When Gd-doped polar orthorhombic Hf₀.₅Zr₀.₅O₂ (Pca2₁) with Gd on 6.25% of cation sites and charge-compensating vacancies on 1.56% of O sites ((001) film at +3% biaxial strain, one quasi-random Hf15Zr15Gd2O63 cell) is calculated with r2SCAN+rVV10, the effective coordination number around O is 3.2 and the average bond length of O is 2.153 Å. We ran a collision-limit estimate on ωB97M(2)//PBE0-D3(BJ) on the gas-phase reaction Al(OtBu)3 → Al(OtBu)2 + OtBu (remark: not checked against measurements) and found that its log10 of the upper limit to the high-pressure-limit rate constant (s⁻¹) at 200 °C is -33.1, its log10 of the upper limit to the high-pressure-limit rate constant (s⁻¹) at 300 °C is -23.6 and its log10 of the upper limit to the high-pressure-limit rate constant (s⁻¹) at 400 °C is -16.9. When In on Si's site next to interstitial Fe in diamond cubic Si [Fd-3m] (charge 0, spin 3/2, about C2v symmetry, nucleus: Si with 4 Si at 2.34 to 2.36 Å, 4.57 Å from the atom with the most spin, mean of 4 alike) is calculated with r2SCAN on HSE06 geometries (remark: the isotropic part lacks core polarization), the ²⁹Si isotropic hyperfine coupling constant is -5.31 MHz and the anisotropic HF interaction constant b for ²⁹Si (defined by A∥ = a + 2b) is -0.69 MHz. We ran PBEsol on wurtzite-type GaN with gadolinium substituted on 16.7% of the cation sites ((0001) film at -3% biaxial strain, one quasi-random Ga40Gd8N48 cell, uniform polarization reversal through the layered hexagonal structure) (remark: not checked against measurements) and found that its polarization switching barrier is 516.0 meV per formula unit and its ΔE(reversed − initial), same dopant site occupancy is 5.3 meV per formula unit. We ran PBEsol ΔSCF on HSE06 geometries on an O atom (bonded to 2 Si at 1.61 to 1.63 Å with an angle of 156°; 5.4 Å into the amorphous SiO2 from the interface) in a stack of (112̄0) 4H-SiC with a nitrided SiO₂ dielectric (remark: atoms' shifts narrowly missed their lab check; one small model of the interface) and found that its O 1s chemical shift from the average binding energy in the bulk-like region of the amorphous SiO₂ is 0.14 eV, its initial-state (IS) term of the O 1s core-level shift (CLS) with the mean line inside the amorphous SiO₂ taken as zero is 0.15 eV and its screening contribution to the O 1s binding energy shift relative to the average in the amorphous SiO₂ interior is -0.01 eV. We ran PBEsol on r2SCAN geometries on W monovacancy in a-Ru₄₆W₂₈N₂₆ (mean over sites) (remark: not checked against measurements; a learned potential made the glass; only 2 sites gave a value; sites were chosen for an easy hop of the host's atom) and found that its W vacancy formation energy, bulk tungsten reference is 2.45 eV. We ran HSE06-D3(BJ)//r2SCAN+rVV10 on the reaction Ga* + GeCl4(g) → [1 Ge in Ga's place, with 1 Cl adsorbed]* + GaCl3(g) at a top Ga atom (originally bonded to 3 O) on clean (010)-oriented β-Ga₂O₃ slab (1.37 nm² cell) (remark: not checked against measurements; the surface is metastable, as it has a lower form) and found that its calculated reaction energy of the conversion reaction is -1.63 eV. When EtCp adsorbed on Mo(110) is calculated with rev-vdW-DF2, the nearest-neighbour C_ads–Mo_surf distance is 2.23 Å and the longest C–C bond in the adsorbed species is 1.54 Å. When decomposition of surface-bound Ru(CO) to Ru* and CO* on Al-terminated RuAl (100) is calculated with RPBE//rev-vdW-DF2 (remark: this method puts whole depositions too far uphill), the energy of reaction with all species adsorbed separately is 1.37 eV. When the gas-phase silylation Ni(acac)2 + Si2H6 → Ni(SiH3)(acac) + SiH3OC(CH3)(CHC(CH3)(O)) (acac: acetylacetonate) is calculated with transition-state theory with Eckart tunneling on ωB97M-V//ωB97X-D3(BJ) (remark: not checked against measurements; a ground state's spin is unsure), the log10 per-collision reaction probability (HPL, 100 °C) is -18.2, the log10 per-collision reaction probability (HPL, 200 °C) is -15.7, the log10 per-collision reaction probability (HPL, 300 °C) is -14.1 and the log10 per-collision reaction probability (HPL, 400 °C) is -12.9. When the model's 54 O atoms bonded to three Hf in the amorphous HfO2 in a stack of amorphous HfO2 on monolayer WS2 is calculated with PBEsol on HSE06+D3(BJ) geometries (remark: atoms' shifts narrowly missed their lab check; one small model of the interface), the mean initial-state ΔBE(O 1s) relative to the a-HfO₂ interior average is -0.11 eV, the min ΔE_B(O 1s, initial state) relative to the amorphous HfO₂ interior mean is -0.62 eV and the highest initial-state O 1s binding energy shift with respect to the average inside the a-HfO₂ is 0.33 eV. When the gas-phase oxidative addition CoCp(CO) + H2O → CoHCp(OH)(CO) is calculated with r2SCAN-D4//ωB97X-D3(BJ) (remark: the same calculation in ωB97M-V missed its lab check on activation energies), the enthalpy barrier at 298 K with respect to the free reactants on the singlet potential energy surface is 46.4 kJ/mol. When Ga-substituted Al₀.₇₅Sc₀.₂₅N in the layered hexagonal phase, kept flat, with Ga at 50% cation-site occupancy (stress-free, one quasi-random Ga24Sc12Al12N48 cell) is calculated with r2SCAN+rVV10, the cell parameter a is 3.408 Å and the unit-cell edge c is 4.460 Å. We ran r2SCAN on HSE06 geometries on N on As's site next to a vacancy of Ga in zinc-blende GaAs [F-43m] (charge -1, spin 1, about Cs symmetry, nucleus: As with 4 Ga at 2.45 to 2.47 Å, 4.06 Å from the atom with the most spin, mean of 2 alike) (remark: the isotropic part lacks core polarization; in a test radical the isotropic part was over 25% off the all-electron value) and found that its isotropic hyperfine coupling to arsenic-75 is 9.93 MHz and its ⁷⁵As anisotropic HFCC (A∥ − A_iso)/2 is 8.17 MHz. We ran ωB97M-V//ωB97X-D3(BJ) on electron-impact dissociative attachment of MoSCl₄ gas forming MoSCl₃ and Cl⁻ (remark: not checked against measurements) and found that its thermodynamic threshold energy at 0 K is -1.61 eV. When BH₃* on Ru(101̄5) is calculated with RPBE//rev-vdW-DF2 (remark: the same calculation in rev-vdW-DF2 missed its lab check on binding energies), the free energy of adsorption with harmonic vibrational contributions at 200 °C and 10 Pa is -1.17 eV, the free energy of adsorption with harmonic vibrational contributions at 300 °C and 10 Pa is -0.92 eV and the free energy of adsorption with harmonic vibrational contributions at 400 °C and 10 Pa is -0.68 eV.